Calculated properties

* HCOOH* → CHOH* + O* on EtCp-precovered Rh(211) (1.7 EtCp/nm²), lateral cell area: 1.78 nm²: rev-vdW-DF2 (remark: not checked against measurements) ΔE_rxn (species adsorbed separately) -0.35 eV
* single zinc adatom on a bare ZrN(100) surface: rev-vdW-DF2 (remark: the same calculation in r2SCAN+rVV10 missed its lab check on barriers; the program warned about an electronic state) lowest hopping diffusion barrier 0.071 eV
* hydroxylated α-Al2O3 (0001) with terminal and bridging OH densities of 5.1 and 5.1 nm⁻² respectively, reaction O-H* + SiH3(NiPr2) → O-SiH3* + HNiPr2 (first ligand exchange), lateral cell area of 1.37 nm²: r2SCAN+rVV10 ZPE correction to the activation barrier, relative to the adsorbed state -0.11 eV, ΔZPE of the transition state relative to the separated reactants -0.06 eV, ZPE correction to the adsorption energy of the unreacted adsorbed state 0.04 eV, zero-point vibrational contribution to the energy of reaction, from isolated reactants to isolated products 0.04 eV
* 4H-SiC(0001) with one OH on every top-layer Si atom, ordered monolayer of the silanetriol C11H24O3Si (O-H* + R-Si(OH)3 → O-Si(OH)2R* + H2O, R = undec-10-enyl): BEEF-vdW on rev-vdW-DF2 geometries (remark: this kind of calculation missed its lab check; on the hexagonally stacked one of this polytype's two terraces; the silanes aren't cross-linked) grafting density giving the lowest per-molecule energy (of 3.49, 4.07 and 4.88) 3.49 molecules/nm²